When ordered TaW0.5Mo1.5 (space group Amm2, no. 38) is calculated with PET-MAD-S 1.6 (machine-learned potential), the shear modulus (Hill average) is 85.82 GPa, the Young's modulus (Hill average) is 223.1 GPa, the Poisson's ratio (Hill average) is 0.300, the longitudinal speed of sound in a polycrystal is 4.623 km/s, the transverse speed of sound in a polycrystal is 2.473 km/s and the elastic Debye temperature is 323.4 K.
Measurements on unstrained CdTiO3 (phase not stated) find a static permittivity of 200 (293 K). We ran r2SCAN+D3(BJ) on CdTiO3 (space group R3c) (on the lattice of MgTiO3) and found that its static dielectric constant is 39.3.